DFT results

Q: What does r2SCAN+rVV10 give for reconstructed F/NH-containing amorphous Si<sub>3</sub>N<sub>4</sub> with 6.9 nm⁻² of adsorbed HF (lateral cell area of 1.16 nm²) (remark: a rebuilt layer, which a real surface needn't reach; from a provisional projection; one patch of a glass that a learned potential made)?
A: The mean F-Si ICOHP (added F bonded to 1 Si) is -8.83 eV and the mean F-Si bond order ICOBI (added F bonded to 1 Si) is 0.65.